Computed values

PtZnGa (Cm, no. 8) was studied in DFT (r2SCAN), where its Pt 5d PDOS at E_F (states/eV/Pt atom) equals 0.22, its Zn 3d PDOS at E_F (states/eV/Zn atom) equals 0.013, its Ga 4s PDOS at E_F (states/eV/Ga atom) equals 0.092 and its Ga 4p PDOS at E_F (states/eV/Ga atom) equals 0.49.
Cs2ThI8 (C2/m, no. 12) was studied in r2SCAN+rVV10, where its Cs 5p PDOS per atom integrated over occupied states equals 6.0, its centre of gravity of the occupied Cs 5p states with respect to the top of the valence band equals -7.86 eV, its Th 6d PDOS per atom integrated over occupied states equals 2.3, its Th 5f PDOS per atom integrated over occupied states equals 0.6, its centre of gravity of the occupied Th 5f states with respect to the top of the valence band equals -1.13 eV and its I 5p PDOS per atom integrated over occupied states equals 5.3.
Within r2SCAN+U+rVV10, LiMnIn2Cl5 (Cmc2_1, no. 36) is found to have an electron effective mass along the a axis of 0.24 m_e and an electron effective mass along c of 0.70 m_e.
AgFeOSe (P4/nmm, no. 129) was studied in DFT (r2SCAN), where its formation energy per atom equals -0.78 eV per atom.